LAK on r2SCAN geometries predicts that an O atom (bonded to 2 In and 1 Zn; 2.70 Å from the defect) at interstitial H (charge -1; as H on metal; nearest metals In at 2.0 Å, In at 2.0 Å, Zn at 2.4 Å, Zn at 2.9 Å and In at 3.1 Å) in amorphous InGaZnO4 of low density (5.53 g/cm³) (remark: such values missed their lab check; a learned potential made the glass; usually not the lowest form at this charge) has a quadrupole coupling C_Q of ¹⁷O of 4.07 MHz.